Calculated properties

According to PBEsol, a Ba2HfO4(001) slab (space group I4/mmm) (13.3-Å-thick slab) has an ionization energy of 3.82 eV.
At the N12-SX level, a FrTl2Cl3(100) slab (space group I4/mmm) (7.0-Å-thick slab) shows an ionization energy of 5.88 eV.
At the PBEsol level, a Mg2Cd2ZnS5(010) slab (space group Cm) (6.0-Å-thick slab) shows an ionization energy of 6.06 eV.
At the optB88-vdW level, the (11-20) surface of Hf2CN4 (space group P-3m1) (7.0 Å film) shows an ionization energy of 5.25 eV.
At the PBEsol level, a SrGeSe3(001) slab (space group C2/m) (4.7-Å-thick slab) shows an ionization energy of 5.49 eV.
According to PBEsol, a slab model of the (010) surface of MgSiPAs (approximately 8 Å in thickness, {110}-oriented in the parent tetragonal frame, antimony in place of the outermost arsenic) has an ionization energy of 5.07 eV.
At the r2SCAN+rVV10 level, a CaZnGe(11-20) slab (space group P6_3/mmc) (8.5-Å-thick slab) shows an ionization energy of 3.68 eV.
According to HSE06, a MgAs2O6(11-20) slab (space group P-31m) (9.6-Å-thick slab) has an ionization energy of 8.90 eV.
According to BEEF-vdW, the (11-20) surface plane of RbCaCl3 (rubidium calcium chloride) (space group R3c) (7.5-Å-thick slab) has an ionization energy of 7.20 eV.
At the PBEsol level, neutral tellurium on the selenium site (next to 3 Sb) in a sheet of BiSbTe2Se (simulation box of 20 atoms) (remark: doubtful) shows an ionization energy of 5.12 eV.
At the r2SCAN level, an In2AlN3(100) slab (space group I-4m2) (10.1-Å-thick slab) shows an ionization energy of 5.38 eV.
According to HSE06, a SnGe3S2Se2(11-20) slab (space group R3m) (7.8-Å-thick slab) has an ionization energy of 5.10 eV.
According to r2SCAN+D4, the (101) surface of Al2TeSe4 (space group I4/m) (9.7 Å film) has an ionization energy of 5.87 eV.
At the optB88-vdW level, an atomically thin sheet of SbS2 (space group C2/m) (2 layers thick) shows an ionization energy of 5.03 eV.
According to PBEsol, a BaAu2SnS4(010) slab (space group I222) (3.8-Å-thick slab) has an ionization energy of 5.77 eV.
At the r2SCAN+D3(BJ) level, the (100) surface of Fr5Br4I (space group Immm) (5.2 Å film) shows an ionization energy of 5.33 eV.